Simulation summary

r2SCAN shifted to the HSE06 gap + SOC predicts that LiPbClF₂ (space group #63) has a direct absorption edge (α = 1 μm⁻¹) of 5.13 eV, a computed offset of the absorption onset above the band gap of 0.30 eV, a direct absorption edge (α = 10 μm⁻¹) of 5.13 eV, a coefficient of direct absorption for 589 nm light of 0.00 per μm and an ideal solar conversion efficiency of a 0.5 micron thick PV cell without phonon-assisted absorption of 0.0 %. r2SCAN+U shifted to the HSE06 gap predicts that Na₂RaCoV₂O₈ (space group #147) has a direct absorption edge (α = 1 μm⁻¹) of 4.05 eV, a computed offset of the absorption onset above the band gap of 0.33 eV, a direct absorption edge (α = 10 μm⁻¹) of 4.38 eV, a coefficient of direct absorption for 589 nm light of 0.00 per μm and an ideal solar conversion efficiency of a 0.5 micron thick PV cell without phonon-assisted absorption of 0.0 %. r2SCAN+U shifted to the HSE06 gap gives MnNb₂O₆ (space group #12) a direct absorption edge (α = 1 μm⁻¹) of 3.88 eV, a computed offset of the absorption onset above the band gap of 0.10 eV, a direct absorption edge (α = 10 μm⁻¹) of 4.55 eV, a coefficient of direct absorption for 589 nm light of 0.00 per μm and an ideal solar conversion efficiency of a 0.5 micron thick PV cell without phonon-assisted absorption of 0.1 %. r2SCAN shifted to the HSE06 gap predicts that BiGa₂O₂(AsO₄) (space group #15) has a direct absorption edge (α = 1 μm⁻¹) of 4.27 eV, a computed offset of the absorption onset above the band gap of 0.83 eV, a direct absorption edge (α = 10 μm⁻¹) of 4.89 eV, a coefficient of direct absorption for 589 nm light of 0.00 per μm and an ideal solar conversion efficiency of a 0.5 micron thick PV cell without phonon-assisted absorption of 0.3 %. r2SCAN shifted to the HSE06 gap gives Li₂YPuO₆ (space group #148) a direct absorption edge (α = 1 μm⁻¹) of 3.39 eV, a computed offset of the absorption onset above the band gap of 0.09 eV, a direct absorption edge (α = 10 μm⁻¹) of 3.53 eV, a coefficient of direct absorption for 589 nm light of 0.00 per μm and an ideal solar conversion efficiency of a 0.5 micron thick PV cell without phonon-assisted absorption of 1.7 %. r2SCAN+U+rVV10 shifted to the HSE06 gap gives RbCo₂ScCl₈ (space group #12) a direct absorption edge (α = 1 μm⁻¹) of 4.28 eV, a computed offset of the absorption onset above the band gap of 0.06 eV, a direct absorption edge (α = 10 μm⁻¹) of 4.68 eV, a coefficient of direct absorption for 589 nm light of 0.00 per μm and an ideal solar conversion efficiency of a 0.5 micron thick PV cell without phonon-assisted absorption of 0.0 %. r2SCAN+rVV10 shifted to the HSE06 gap predicts that AgAuF₄ (space group #15) has a direct absorption edge (α = 1 μm⁻¹) of 3.35 eV, a computed offset of the absorption onset above the band gap of 0.17 eV, a direct absorption edge (α = 10 μm⁻¹) of 3.69 eV, a coefficient of direct absorption for 589 nm light of 0.00 per μm and an ideal solar conversion efficiency of a 0.5 micron thick PV cell without phonon-assisted absorption of 1.9 %. r2SCAN shifted to the HSE06 gap gives BaErReN₄ (space group #11) (remark: 4f levels left out) a direct absorption edge (α = 1 μm⁻¹) of 3.58 eV, a computed offset of the absorption onset above the band gap of 0.42 eV, a direct absorption edge (α = 10 μm⁻¹) of 3.92 eV, a coefficient of direct absorption for 589 nm light of 0.00 per μm and an ideal solar conversion efficiency of a 0.5 micron thick PV cell without phonon-assisted absorption of 1.1 %. r2SCAN+rVV10 shifted to the HSE06 gap predicts that C16H14N2O4Pb (space group C2/c) has a direct absorption edge (α = 1 μm⁻¹) of 3.95 eV, a computed offset of the absorption onset above the band gap of 0.71 eV, a direct absorption edge (α = 10 μm⁻¹) of 4.01 eV, a coefficient of direct absorption for 589 nm light of 0.00 per μm and an ideal solar conversion efficiency of a 0.5 micron thick PV cell without phonon-assisted absorption of 0.8 %. r2SCAN+rVV10 shifted to the HSE06 gap gives MgI₂·2H₂O (space group #12) a direct absorption edge (α = 1 μm⁻¹) of 5.09 eV, a computed offset of the absorption onset above the band gap of 0.17 eV, a direct absorption edge (α = 10 μm⁻¹) of 5.79 eV, a coefficient of direct absorption for 589 nm light of 0.00 per μm and an ideal solar conversion efficiency of a 0.5 micron thick PV cell without phonon-assisted absorption of 0.0 %. r2SCAN+rVV10 shifted to the HSE06 gap gives Cs₅AsS₄Br₂ (space group #38) a direct absorption edge (α = 1 μm⁻¹) of 3.72 eV, a computed offset of the absorption onset above the band gap of 0.34 eV, a direct absorption edge (α = 10 μm⁻¹) of 4.23 eV, a coefficient of direct absorption for 589 nm light of 0.00 per μm and an ideal solar conversion efficiency of a 0.5 micron thick PV cell without phonon-assisted absorption of 0.5 %. r2SCAN shifted to the HSE06 gap predicts that NaEu(SeO₄)₂ (space group #2) has a direct absorption edge (α = 1 μm⁻¹) of 2.96 eV, a computed offset of the absorption onset above the band gap of 0.03 eV, a direct absorption edge (α = 10 μm⁻¹) of 3.01 eV, a coefficient of direct absorption for 589 nm light of 0.00 per μm and an ideal solar conversion efficiency of a 0.5 micron thick PV cell without phonon-assisted absorption of 5.0 %. r2SCAN+U shifted to the HSE06 gap predicts that Li₂MnP₂O₇ (space group #14) has a direct absorption edge (α = 1 μm⁻¹) of 7.20 eV, a computed offset of the absorption onset above the band gap of 1.45 eV, a direct absorption edge (α = 10 μm⁻¹) of 8.20 eV, a coefficient of direct absorption for 589 nm light of 0.00 per μm and an ideal solar conversion efficiency of a 0.5 micron thick PV cell without phonon-assisted absorption of 0.0 %. r2SCAN+rVV10 shifted to the HSE06 gap predicts that C4H2Cl2N4O3 (space group P21/c) has a direct absorption edge (α = 1 μm⁻¹) of 4.34 eV, a computed offset of the absorption onset above the band gap of 0.01 eV, a direct absorption edge (α = 10 μm⁻¹) of 4.36 eV, a coefficient of direct absorption for 589 nm light of 0.00 per μm and an ideal solar conversion efficiency of a 0.5 micron thick PV cell without phonon-assisted absorption of 0.0 %. r2SCAN shifted to the HSE06 gap predicts that AcBiSnO₆ (space group #163) has a direct absorption edge (α = 1 μm⁻¹) of 3.91 eV, a computed offset of the absorption onset above the band gap of 0.51 eV, a direct absorption edge (α = 10 μm⁻¹) of 4.22 eV, a coefficient of direct absorption for 589 nm light of 0.00 per μm and an ideal solar conversion efficiency of a 0.5 micron thick PV cell without phonon-assisted absorption of 0.3 %. r2SCAN+U shifted to the HSE06 gap gives Cu₂CoF₆ (space group #9) a direct absorption edge (α = 1 μm⁻¹) of 3.22 eV, a computed offset of the absorption onset above the band gap of 0.04 eV, a direct absorption edge (α = 10 μm⁻¹) of 3.39 eV, a coefficient of direct absorption for 589 nm light of 0.00 per μm and an ideal solar conversion efficiency of a 0.5 micron thick PV cell without phonon-assisted absorption of 2.6 %.